DFT results

formula & symmetry & case & functional & remark & migration barrier for diffusion in three dimensions (without zero-point energy) [eV] & migration barrier for diffusion in three dimensions (with zero-point energy) [eV] \\
\hline
Ta2N & P-31m & H migration by the interstitial mechanism & DFT-r2SCAN & not checked against measurements; reaching this path from the most stable site may cost more & 0.84 & 0.94 \\